{"formula": "MoSeTe", "case": "2D slab", "xc": "LDA", "average two-dimensional elastic modulus E2D [N/m]": 105.9}
{"formula": "MoS₂", "case": "2D slab", "xc": "PBEsol", "average two-dimensional elastic modulus E2D [N/m]": 133.2}